DFT results

cubic elemental tantalum in Im-3m by HSE06 hybrid DFT → calculated E_gap 0.00 eV [expt.: band gap = 0 eV (a metal, no gap)]
CoAgPtNiAl4 in Pmm2, 2 + 2 superlattice by HSE06 hybrid DFT → calculated E_gap 0.00 eV
trigonal YBiO₃ in P-3m1, superlattice with a 2 + 2 repeat by HSE06 hybrid DFT → polycrystalline shear modulus in the Voigt-Reuss-Hill approximation 36.04 GPa, polycrystalline Young's modulus (Hill) 99.67 GPa, elastic stiffness constant C11 219.8 GPa, elastic stiffness constant C12 141.0 GPa, elastic stiffness constant C13 102.0 GPa, elastic stiffness constant C33 171.9 GPa
trigonal InGaP₂ in P3m1, superlattice with a 2 + 2 repeat by GFN1-xTB (tight binding) → θD from the mean sound velocity 316.7 K
Sr2La2CoRh in Amm2, 1 + 1 superlattice by DFT (PBEsol) → formation energy -0.19 eV atom⁻¹
tetragonal Mn₂Rh₂Co₂AlGa in P-4m2, superlattice with a 1 + 1 repeat by SOGGA → formation energy -0.41 eV atom⁻¹
Ti4GaCuZn6 in P2/c, 2 + 2 superlattice by DFT (PBEsol) → atomic volume 14.3 Å^3/atom
SrCaGe2N2 in P4mm, 1 + 1 superlattice by rSCAN → calculated E_gap 0.00 eV